First-principles data

* Ni(111)/Mg-terminated KMgF<sub>3</sub>(001) interface: r²SCAN+rVV10 with HSE06 band edges electron injection barrier 4.67 eV
* Pd<sub>2</sub>Ga deposited on 6H-SiC(0001): r²SCAN with HSE06 band edges (remark: this method failed its lab check) electron injection barrier 1.25 eV, hole injection barrier 1.65 eV
* tetragonal YSi<sub>2</sub>(001)/cubic SrTiO<sub>3</sub>(100) interface: r²SCAN+rVV10 with HSE06 band edges (remark: this method failed a lab check: a barrier's change between two metals on one substrate) electron injection barrier 0.42 eV, hole injection barrier 2.91 eV
* MAX-phase Ti<sub>2</sub>AlN(10-10)/orthorhombic GeS(100) interface: r²SCAN+rVV10 with HSE06 band edges (remark: this method failed a lab check: a barrier's change between two metals on one substrate) electron injection barrier 0.47 eV, hole injection barrier 1.22 eV